According to optB88-vdW//rev-vdW-DF2, CH2CH2OH adsorbed on Ru(0001) precovered with 3.1 Me-amd per nm² (1.59 nm² cell, Me-amd: N,N'-dimethylacetamidinate) (remark: the same calculation in rev-vdW-DF2 missed its lab check on clean surfaces; the clean surface's cell may differ in width) has an adsorption energy penalty vs. the clean surface (positive = weaker binding) of 1.06 eV.
According to rev-vdW-DF2, MoOF4(ads) on CO-precovered Mo(110) with a CO areal density of 10.7 × 10^14 cm⁻² (surface cell area 1.12 nm²) (remark: this method missed its lab check on clean surfaces; a ligand has nearly left the adsorbed molecule; it may split as it lands; it binds differently on the clean surface) has an adsorption energy penalty vs. the clean surface (positive = weaker binding) of 2.68 eV.